Simulation summary

When Ag2ZnPbO4 (I-4, no. 82) is calculated with PBEsol, the volume is 15.3 Å3/atom.
When Ti6GaSn2 (P-62m, no. 189) is calculated with HSE06, the volume is 17.9 Å3/atom.